Ag2HgGeS3Te (Cm), +3% biaxial strain in the (001) plane, other dimensions held by optPBE-vdW → energy relative to the unstrained cell 10.80 meV/atom, mean in-plane stress, positive in tension 2.207 GPa
SrFe2O6 (P-31m) by DFT-LDA (remark: not the ground state) → largest spin moment on one atom 2.071 μB
ZnHfBi (P4/nmm) by PET-OMat-S (machine-learned potential) → bulk modulus 66 GPa
V6IrAu (Pm-3) by HSE06 hybrid DFT → density of states within about 0.2 eV of the Fermi level 0.854 states/eV per atom, shear modulus (Hill average) 114.7 GPa, Young's modulus (Hill average) 295.8 GPa, elastic constant C11 455.4 GPa, elastic constant C12 124.5 GPa, elastic constant C44 89.36 GPa
MgGa2TeSe3 (P1) by DFT (PBEsol) → volume 27 Å³ per atom
In2TeS5 (P1) by r2SCAN meta-GGA → energy of formation -0.4 eV per atom
Zr4PtCu (Cmmm) by DFT (PBEsol) → lowest optical phonon at the zone centre (negative if imaginary) 47.41 cm⁻¹
ZnZr3Ti2 (P4/mmm) by PET-OMat-S (machine-learned potential) → bulk modulus 90 GPa
PdS2Cl6 (P-1), at 1 GPa by rVV10 (remark: without LO-TO splitting) → top optical phonon 456 cm⁻¹
AlAsSe3 (C2/m) by HSE06+D3(BJ) → energy of formation -0.5 eV per atom
BeZn4S2Se3 (R3m) by MACE-MPA-0 (machine-learned potential) → lowest optical phonon at the zone centre (negative if imaginary) 40.51 cm⁻¹
Ti4PdAg3 (P4/mmm) by AM05 → density of states within about 0.2 eV of the Fermi level 1.238 states/eV per atom